1. B1 AlN, Se replacing Al, 1 in every 27 substituted: DFT (PBEsol) (remark: doubtful) net spin moment of the cell 0.185 μB, largest spin moment on one atom 0.051 μB
2. YNbN₂(112̄0) [P6₃/mmc], slab thickness = 6.3 Å: r2SCAN meta-GGA surface energy 2.39 J/m²